First-principles data

| crystal | space group | case | functional | result |
|---|---|---|---|---|
| cadmium selenate | Pmn2₁ | - | r2SCAN | K0 58 GPa |
| Se2Br2 | Aea2 | - | r²SCAN+rVV10 | dNN(Se–Se) 2.26 Å; shortest Se–Br bond length 2.41 Å |
| TaNbVO₆ | P3̄1c | - | r²SCAN+U | shortest Nb–O bond length 2.00 Å; shortest Ta–O bond length 2.00 Å; shortest V–O bond length 2.10 Å |
| TiNb₂Te₂Se₄ | Cm | - | r²SCAN+rVV10 | titanium 3d occupation number per atom 2.9; mean energy of the filled titanium 3d states measured from the Fermi level -1.81 eV; niobium 4d occupation number per atom 4.0; tellurium 5s occupation number per atom 1.8; mean energy of the filled tellurium 5s states measured from the Fermi level -10.99 eV; tellurium 5p occupation number per atom 4.3 |
| LiCa2Mn2Si5O14(OH) | P-1 | - | HSE06 | largest unsigned sphere-projected magnetic moment among manganese sites 4.25 μ_B |
| Y₂Ru₃Si | R3̄m | 99Ru Mössbauer resonance | r2SCAN | Ru isomer shift relative to Ru metal -0.09 mm/s; Ru Mössbauer quadrupole coupling constant e²qQ -0.70 mm/s; EFG Vzz (Ru) -9.00 ×10²¹ V/m²; asymmetry parameter η of the Ru EFG tensor 0.77 |
| Fe₄CoPd₁₅ | P4/mmm | - | r2SCAN | electronic DOS at the Fermi energy 0.56 per eV per atom |
| BaRh₂Sb | R3̄m | - | r²SCAN+rVV10 | R at λ = 450 nm 45 %; R at λ = 550 nm 44 %; R at λ = 633 nm 51 %; R at λ = 650 nm 53 % |
| Cr2SnGeO8 | C2/m | - | r²SCAN+U | average volume of chromium atoms by Bader partitioning 6.9 Å^3; average volume of tin atoms by Bader partitioning 9.5 Å^3; average volume of germanium atoms by Bader partitioning 6.1 Å^3; average volume of oxygen atoms by Bader partitioning 11.5 Å^3 |
| ScRu₃Ga₂ | Cmmm | - | r2SCAN | volume scaling exponent of the magnetic moment 3.44; modulus of hydrostatic compression 187 GPa |
| NaHg2AcF8 | P2/m | - | r²SCAN with spin–orbit coupling | VB spin splitting 0.00 meV; k-linear spin-splitting coefficient of the valence band 0.00 eV Å; energy separation of the spin-split conduction bands 0.00 meV; conduction-band spin-splitting coefficient α 0.00 eV Å |
| ErAl3(BO3)4 | R32 | - | r2SCAN | avg. Bader charge (Er) 2.29 e; avg. Bader charge (Al) 2.61 e; avg. Bader charge (B) 2.43 e; avg. Bader charge (O) -1.65 e |
| Cs3Pb2I5Cl2 | I4/mmm | - | r²SCAN+rVV10 | occupied I 5p band centre relative to the VBM -1.72 eV; chlorine 3p occupation number per atom 5.7; occupied Cl 3p band centre relative to the VBM -2.22 eV |
| filled skutterudite LaFe₄As₁₂ | - | - | r2SCAN | volume scaling exponent of the magnetic moment 3.71; modulus of hydrostatic compression 125 GPa |
| SrRh₆Sn₃Sb | P6̄m2 | - | r2SCAN | hyperbolic window width 0.00 eV; avg. Im ε_inter for λ from 800 to 2500 nm 34 |
| Mg₁₄CoMnO₁₆ | Pmmm | - | r²SCAN+U | largest sphere-integrated spin magnetisation 4.13 μ_B |